Calculated properties

Task: estimate the PET-OMat-S (machine-learned potential) result for Sr2BiBr [R-3m].
Answer: volume 38.9 A^3/atom

Task: estimate the DFT (r2SCAN) result for La6N4SeS [C2/m].
Answer: volume 21.1 A^3/atom

Task: estimate the DFT-PBEsol result for Ba4Ca2HfO8 [I4/mmm].
Answer: volume 18.6 A^3/atom

Task: estimate the hybrid DFT (HSE06) result for Mg3ZnCd [Imm2] (external pressure of 1.5 GPa).
Answer: volume 20.7 A^3/atom

Task: estimate the DFT (LDA) result for AgNi3Al4 [Cmmm].
Answer: volume 12.4 A^3/atom

Q: What does r²SCAN+D3(BJ) give for aluminum niobate [Cmmm]?
A: The volume is 10.2 A^3/atom.

Q: What does DFT (r2SCAN) give for Al6AsPS4 [C2/m]?
A: The volume is 17.1 A^3/atom.

Q: What does hybrid DFT (HSE06) give for AgGeSiP3 [P1]?
A: The volume is 20.1 A^3/atom.